Y2Cu7 in #166
functional: r²SCAN
DOS at EF: 0.62 per eV per atom

K3TlCr2O8 in P-3m1
functional: r²SCAN
CBM effective mass: 3.30 m0

C7H12N6 in #2
functional: r2SCAN+rVV10
pressure derivative of the band gap: -70.5 meV/GPa
calculated band gap volume deformation potential: 1.23 eV
calculated derivative of the smallest direct gap with respect to ln V: 0.97 eV
bulk modulus B: 17.5 GPa

Ti2CoAl3 in #194
functional: r²SCAN
logarithmic volume derivative of the magnetic moment: 1.33
bulk modulus B: 135 GPa

PtZnGa in P42/mmc
functional: r²SCAN
lightness in the CIE L*a*b* color space: 91
a* value: -3
b* value: 12
colour coordinate C* (CIELAB): 12

CaIrGa3 in #107
functional: r²SCAN
enthalpy of formation: -0.56 eV atom⁻¹

C13H16N4O4S in #2
functional: r2SCAN+rVV10
H–O nearest-neighbor distance: 0.97 Å
H–N nearest-neighbor distance: 1.02 Å
C–H nearest-neighbor distance: 1.08 Å
O–N nearest-neighbor distance: 1.23 Å
C–O nearest-neighbor distance: 1.24 Å
C–N nearest-neighbor distance: 1.33 Å

PaCo3P in #107
functional: r²SCAN
electronic density of states N(EF) with SO coupling: 0.54 per eV per atom

TiFe6Ga in #65
functional: r²SCAN
real permittivity ε′ at 633 nm: 2.5
ε″(633 nm): 19

Sr6Pd3Au in #11
functional: r²SCAN
electronic density of states N(EF) with SO coupling: 0.47 per eV per atom

HfTa3C2 in #164
functional: r²SCAN
N_5d(EF) of Hf in states/(eV·Hf atom): 0.42
N_5d(EF) of Ta in states/(eV·Ta atom): 0.45
N_2p(EF) of C in states/(eV·C atom): 0.10

CuScSnSe2S in Cmcm
functional: r²SCAN
conduction-band effective mass along a: 0.53 m0
b-axis electron effective mass: 0.58 m0
c-axis electron effective mass: 1.6 m0

Y4SbPS2 in #10
functional: r²SCAN
width of the hyperbolic region: 0.00 eV
average interband ε₂ between 800 and 2500 nm: 7.0

Y2TiIr3Si4 in #115
functional: r²SCAN
ωp: 3.95 eV
rms band velocity at the Fermi level: 3.98 ×10⁵ m/s
interconnect figure of merit ρλ: 13.7 ×10⁻¹⁶ Ω m²
minimum unscreened plasma frequency: 2.49 eV
ωp,max: 4.50 eV
ρ0λ along the best axis: 11.2 ×10⁻¹⁶ Ω m²

HgCr2S4 in Fd-3m
functional: r²SCAN
sulfur electric field gradient (EFG) asymmetry parameter: 0.00
abs(CQ) for S: 7.84 MHz
frequency of the uppermost S NQR line: 3.92 MHz

HfMn in Pm-3m
functional: r²SCAN
hafnium site moment: -0.49 Bohr magnetons
manganese site moment: 3.29 Bohr magnetons

NaSn3SbTe5 in #160
functional: r2SCAN+rVV10 shifted to the HSE06 gap
calculated offset of the absorption onset above the band gap: 0.19 eV
threshold energy for direct absorption of 10 per micrometer: 1.18 eV
coefficient of direct absorption for 589 nm light: 93 per μm
maximum theoretical PV efficiency for a 0.5-micrometer-thick absorber (direct absorption only): 4.6 %

KSr3Br7 in #12
functional: r2SCAN+rVV10
enthalpy of formation: -2.29 eV atom⁻¹

Sr2Rh2Sn in #15
functional: r²SCAN
reflectivity (450 nm): 49 %
reflectivity (550 nm): 53 %
reflectivity (633 nm): 55 %
reflectivity (650 nm): 55 %

Sc6GeSi2Se3 in #12
functional: r²SCAN
shear modulus G: 49.4 GPa
Young's modulus of elasticity: 123 GPa
ν: 0.24
D_calc: 4.24 g cm⁻³
bulk modulus B: 79.9 GPa
universal anisotropy index (5G_V/GR + KV/KR − 6): 0.56

BaCaAg3 in Cmcm
functional: r²SCAN
abs(CQ) for Ca: 0.318 MHz
frequency of the uppermost Ca NQR line: 0.064 MHz

TlIn(CO3)2 in C2/c
functional: r²SCAN
electron effective mass for density of states calculations: 3.3 m0
Nc at room temperature: 1.5e+20 cm⁻³
energy difference between the first and second conduction bands: 0.04 eV
valence-band hole effective mass: 7.0 m0
density-of-states mass md* for holes: 13 m0
Nv at room temperature: 1.1e+21 cm⁻³

La2ScNi9 in R-3m
functional: r²SCAN
La 5d electron count per atom (filled states): 2.7
La 5d-band center vs. EF (occupied states): -2.82 eV
La 4f electron count per atom (filled states): 0.3
La 4f-band center vs. EF (occupied states): -1.92 eV
Sc 3d electron count per atom (filled states): 1.8
Sc 3d-band center vs. EF (occupied states): -2.51 eV

C13H13NO4 in P-1
functional: r2SCAN+rVV10
enthalpy of formation: -0.31 eV atom⁻¹